DFT results

- HgScCl4 (No. 2), window: 120 400: r2SCAN+rVV10 phonon frequency ω of the strongest Raman-active mode with 120 < ω < 400 cm⁻¹ 159 cm-1, Raman scattering efficiency of the strongest peak in the 120–400 cm⁻¹ range 476.5 10⁻⁹ per cm and steradian, total Raman dS/dΩ (non-LO modes, 120–400 cm⁻¹) 1436.3 10⁻⁹ per cm and steradian, contribution of the strongest Raman mode between 120 and 400 cm⁻¹ to the total peak area above 50 cm⁻¹ (without longitudinal optical modes) 26 %, highest Γ-point phonon frequency without LO–TO splitting 340 cm-1
- KTh2V3O12 (Fddd), window: 120 400: r2SCAN phonon frequency ω of the strongest Raman-active mode with 120 < ω < 400 cm⁻¹ 370 cm-1, Raman scattering efficiency of the strongest peak in the 120–400 cm⁻¹ range 87.1 10⁻⁹ per cm and steradian, total Raman dS/dΩ (non-LO modes, 120–400 cm⁻¹) 365.6 10⁻⁹ per cm and steradian, Raman area ratio A_peak/A_total (strongest peak within 120–400 cm⁻¹ over full spectrum) 8 %, highest Γ-point phonon frequency without LO–TO splitting 920 cm-1